DFT results

ordered CuS₀.₅Se₀.₅ (P3m1), at 15 GPa
functional: DFT-PBEsol
density of states within about 0.4 eV of the Fermi energy: 0.294 states/eV per atom

Ag₃SbO₄ (P-43n)
functional: DFT-PBEsol
remark: doubtful
density of states within about 0.4 eV of the Fermi energy: 0.184 states/eV per atom

Ti₃C₂Ta (P6₃/mmc)
functional: DFT (LDA)
density of states within about 0.4 eV of the Fermi energy: 0.619 states/eV per atom

CaMgCuS₃ (P-62c)
functional: DFT-PBEsol
remark: doubtful
density of states within about 0.4 eV of the Fermi energy: 0.479 states/eV per atom

Pd₃As (I-4), +2% biaxial strain parallel to (001), zero out-of-plane strain
functional: DFT-r2SCAN
density of states within about 0.4 eV of the Fermi energy: 0.431 states/eV per atom
elastic strain energy: 11.79 meV per atom
⟨σ_∥⟩ (tension positive): 5.879 GPa

IrCu₅Al₆ (Pmmm)
functional: DFT-PBEsol
density of states within about 0.4 eV of the Fermi energy: 0.231 states/eV per atom

Sc₂Fe₁₇C₃ (R-3m), -1.2% [0001] uniaxial strain
functional: DFT-PBEsol
density of states within about 0.4 eV of the Fermi energy: 1.078 states/eV per atom
spin polarization ratio near the Fermi energy: -5.55 %
maximum local spin moment: 2.312 μ_B
elastic strain energy: 1.448 meV per atom
uniaxial tensile stress (negative in compression): -3.430 GPa

WFe₂Al (I4/mmm)
functional: optB86b-vdW
density of states within about 0.4 eV of the Fermi energy: 0.600 states/eV per atom
maximum phonon frequency at Γ (simulation cell): 366.8 cm^-1
maximum local spin moment: 0.898 μ_B

ZrTaNb₄N₆ (C2/m), ε_biax = -1% in the (100) plane
functional: DFT-r2SCAN
density of states within about 0.4 eV of the Fermi energy: 0.301 states/eV per atom
elastic strain energy: 3.452 meV per atom
⟨σ_∥⟩ (tension positive): -4.799 GPa

TiPdNi₂Si₈ (Cmmm)
functional: DFT-PBEsol
density of states within about 0.4 eV of the Fermi energy: 0.428 states/eV per atom

Au₂CuSn₃ (P-3m1)
functional: DFT-r2SCAN
density of states within about 0.4 eV of the Fermi energy: 0.330 states/eV per atom

MnFeCoNi9 (Amm2)
functional: DFT-PBEsol
density of states within about 0.4 eV of the Fermi energy: 1.099 states/eV per atom
spin polarization ratio near the Fermi energy: -48.36 %
maximum local spin moment: 3.217 μ_B

SnSi₁₁ (P3m1)
functional: DFT (LDA)
density of states within about 0.4 eV of the Fermi energy: 0.077 states/eV per atom

SnSi₂ (C2/m), +1% [001] uniaxial strain
functional: DFT-PBEsol
density of states within about 0.4 eV of the Fermi energy: 0.163 states/eV per atom
elastic strain energy: 0.682 meV per atom
uniaxial tensile stress (negative in compression): 0.936 GPa

ordered Zr₀.₇₅Ti₀.₂₅Zn₂ (R3m)
functional: DFT-r2SCAN
density of states within about 0.4 eV of the Fermi energy: 0.968 states/eV per atom

SnSi₅C₂Ge₄ (Cm), +0.8% [100] uniaxial strain
functional: SCAN
density of states within about 0.4 eV of the Fermi energy: 0.046 states/eV per atom
elastic strain energy: 0.505 meV per atom
uniaxial tensile stress (negative in compression): 1.201 GPa

K₃Re₂OBr₁₀ (I4/mmm)
functional: DFT-PBE
remark: doubtful: the average over energy may be far from the value at the Fermi level itself, and can even change the other way
density of states within about 0.4 eV of the Fermi energy: 0.336 states/eV per atom
spin polarization ratio near the Fermi energy: -36.98 %

TiTaW₂ (P-3m1), +1% [11-20] uniaxial strain
functional: LAK
density of states within about 0.4 eV of the Fermi energy: 0.969 states/eV per atom
elastic strain energy: 0.811 meV per atom
uniaxial tensile stress (negative in compression): 1.728 GPa

TiSnSe₄ (Imma), -2.25% biaxial strain parallel to (001), zero out-of-plane strain
functional: DFT-PBEsol
density of states within about 0.4 eV of the Fermi energy: 0.355 states/eV per atom
elastic strain energy: 8.554 meV per atom
⟨σ_∥⟩ (tension positive): -2.421 GPa

Sn₄PtTe₁₀ (P-3m1), at 4 GPa
functional: DFT (LDA)
density of states within about 0.4 eV of the Fermi energy: 0.518 states/eV per atom

Ga3Al3N3As2P (P31m)
functional: WC
density of states within about 0.4 eV of the Fermi energy: 0.120 states/eV per atom

FeS (P4/nmm)
functional: rev-vdW-DF2
density of states within about 0.4 eV of the Fermi energy: 0.684 states/eV per atom

Fe (I4/mmm), -2.4% biaxial strain in the (110) plane
functional: DFT-PBEsol
density of states within about 0.4 eV of the Fermi energy: 1.378 states/eV per atom
maximum local spin moment: 1.080 μ_B
elastic strain energy: 13.45 meV per atom
⟨σ_∥⟩ (tension positive): -8.562 GPa
expt.: unstrained Fe (γ (fcc), Fm-3m): ordered moment = 0.7 μB (for Fe, approximate, metastable γ-Fe at low temperature)

TaW₂MoS₈ (P3m1), -1.5% [1-100] uniaxial strain
functional: GFN1-xTB (tight binding)
remark: doubtful: it relaxed to a cell whose proportions differ from the given one's by over 8%
density of states within about 0.4 eV of the Fermi energy: 0.243 states/eV per atom
elastic strain energy: 2.011 meV per atom
uniaxial tensile stress (negative in compression): -2.580 GPa

TiCrN2 (P-3m1), +1% biaxial strain in the (0001) plane, other dimensions held
functional: DFT-PBEsol
density of states within about 0.4 eV of the Fermi energy: 0.592 states/eV per atom
spin polarization ratio near the Fermi energy: 31.71 %
maximum local spin moment: 2.394 μ_B
elastic strain energy: 3.409 meV per atom
⟨σ_∥⟩ (tension positive): 6.361 GPa

PtPd (Imma)
functional: DFT-r2SCAN
remark: doubtful
density of states within about 0.4 eV of the Fermi energy: 1.514 states/eV per atom

TaSi₅C₆ (P3m1), -2.4% biaxial strain parallel to (11-20), zero out-of-plane strain
functional: DFT-r2SCAN
density of states within about 0.4 eV of the Fermi energy: 0.152 states/eV per atom
⟨σ_∥⟩ (tension positive): -15.04 GPa

ferrous telluride (Cmme), +2.4% biaxial strain parallel to (001), zero out-of-plane strain
functional: rev-vdW-DF2
density of states within about 0.4 eV of the Fermi energy: 0.829 states/eV per atom
maximum local spin moment: 1.920 μ_B
elastic strain energy: 7.260 meV per atom
⟨σ_∥⟩ (tension positive): 2.087 GPa
expt.: unstrained FeTe (P4/nmm): ordered moment = 2 μB (for Fe, approximate, slightly off-stoichiometric)

CrNb3S6 (P6322)
functional: DFT-PBEsol
remark: doubtful
density of states within about 0.4 eV of the Fermi energy: 0.266 states/eV per atom

Nb₃Ru₂Al₇ (Fmmm)
functional: DFT-r2SCAN
density of states within about 0.4 eV of the Fermi energy: 0.650 states/eV per atom

ordered Sn₀.₇₅Ge₀.₂₅Te₂ (P2/m)
functional: PBE+D3
density of states within about 0.4 eV of the Fermi energy: 0.581 states/eV per atom

Ti₂TaAlC₂ (P6₃/mmc)
functional: DFT-PBE
density of states within about 0.4 eV of the Fermi energy: 0.346 states/eV per atom